| compound | symmetry | functional | discrepancy between the Ni d states below the Fermi level and those of Pd [eV] |
|---|---|---|---|
| Ni₇Zr₃B₂ | R3̄m | DFT-r2SCAN | 0.35 |
| Ni₄ZrB₂ | P4₂/mnm | DFT-r2SCAN | 0.21 |
| TiNi2Si2 | I4/mmm | DFT-r2SCAN | 0.30 |